Computed values

A Mn–S defect pair (Mn(Ga)–S(N)) in GaN (charge 0, Cs symmetry, local vibrational mode: the 2nd highest of 3, in a phonon gap) was studied in r²SCAN, where its share of the mode's kinetic energy (on the defect's S) equals 0.76, its share of the mode's kinetic energy (on a Ga 2.23 Å from the defect's S) equals 0.10, its share of the mode's kinetic energy (on a Ga 2.24 Å from the defect's S) equals 0.10 and its angle of the motion from the c axis (for the defect's S) equals 30 degrees.

A F–Si defect pair (F(O)–Si(La)) in A-La2O3 (charge 0, at a 4-fold site of O, C1 but nearly Cs symmetry, local vibrational mode: the highest of 2) was studied in r²SCAN, where its share of the mode's kinetic energy (on an O 1.73 Å from the defect's Si, the higher in share of 2 such) equals 0.32, its share of the mode's kinetic energy (on an O 1.73 Å from the defect's Si, the lower in share of 2 such) equals 0.29, its share of the mode's kinetic energy (on the defect's Si) equals 0.28, its share of the mode's kinetic energy (on an O 1.80 Å from the defect's Si) equals 0.04 and its angle of the motion from the c axis (for the defect's Si) equals 26 degrees.

Within r²SCAN, a vacancy–O defect pair (V(Ge)–O(i)) in zinc-blende SiGe (an ordered alloy, charge 0, C2v symmetry, local vibrational mode: the 3rd highest of 5, mostly of atoms other than the defect's O) is found to have a share of the mode's kinetic energy (on a nearby Ge, the 4th highest in share of 4 such) of 0.03.

A P–H defect pair (P(In)–H(i)) in InP (charge +1, C3v symmetry, local vibrational mode: the 5th highest of 9 found about its light atoms, mostly of atoms other than the defect's H and P, 2-fold degenerate) was studied in r²SCAN (remark: further local modes may be missing; may lie within the host's longitudinal optical band), where its share of the mode's kinetic energy (on a P 1.42 Å from the defect's H) equals 0.44, its share of the mode's kinetic energy (on a nearby P, the highest in share of 4 such) equals 0.04, its share of the mode's kinetic energy (on a nearby P, the 2nd highest in share of 4 such) equals 0.04, its share of the mode's kinetic energy (on a nearby P, the 3rd highest in share of 4 such) equals 0.04 and its share of the mode's kinetic energy (on a nearby P, the 4th highest in share of 4 such) equals 0.04.

Si replacing Ga in GaP (charge +1, Td symmetry, local vibrational mode: the only one, 3-fold degenerate) was studied in r²SCAN, where its share of the mode's kinetic energy (on the defect's Si) equals 0.55, its share of the mode's kinetic energy (on a P 2.29 Å from the defect's Si, the highest in share of 4 such) equals 0.10, its share of the mode's kinetic energy (on a P 2.29 Å from the defect's Si, the 2nd highest in share of 4 such) equals 0.10, its share of the mode's kinetic energy (on a P 2.29 Å from the defect's Si, the 3rd highest in share of 4 such) equals 0.10 and its share of the mode's kinetic energy (on a P 2.29 Å from the defect's Si, the 4th highest in share of 4 such) equals 0.10.

Within r²SCAN, Al on Si's site next to interstitial C in 4H-SiC (space group P63mc) (4H polytype, charge +3, Cs symmetry, local vibrational mode: the 5th highest of 7 found about its light atoms, in a phonon gap) (remark: further local modes may be missing) is found to have a share of the mode's kinetic energy (on a C 2.12 Å from the defect's Al) of 0.41, a share of the mode's kinetic energy (on the defect's C) of 0.20, a share of the mode's kinetic energy (on a C 1.35 Å from the defect's C) of 0.11, a share of the mode's kinetic energy (on the defect's Al) of 0.06, a share of the mode's kinetic energy (on a C 1.87 Å from the defect's Al, the higher in share of 2 such) of 0.03 and a share of the mode's kinetic energy (on a C 1.87 Å from the defect's Al, the lower in share of 2 such) of 0.03.

Within r²SCAN, a Ga–N defect pair (Ga(As)–N(As)) in GaAs (charge 0, Cs symmetry, local vibrational mode: the highest of 3) (remark: the ground state's spin is unsure; another spin is lower in r2SCAN) is found to have a share of the mode's kinetic energy (on the defect's N) of 0.94, a share of the mode's kinetic energy (on a Ga 2.05 Å from the defect's N) of 0.03 and an angle of the motion from a ⟨111⟩ direction (for the defect's N) of 10 degrees.

Within r²SCAN, a Hf–O defect pair (Hf(In)–O(i)) in bixbyite In2O3 (space group Ia-3) (charge -1, C1 symmetry, local vibrational mode: the highest of 5) is found to have a share of the mode's kinetic energy (on an O 2.49 Å from the defect's O) of 0.37, a share of the mode's kinetic energy (on the defect's O) of 0.34, a share of the mode's kinetic energy (on an O 2.58 Å from the defect's O) of 0.09, a share of the mode's kinetic energy (on an O 2.55 Å from the defect's O) of 0.06, a share of the mode's kinetic energy (on an O 2.46 Å from the defect's O) of 0.03 and a share of the mode's kinetic energy (on a nearby O) of 0.02.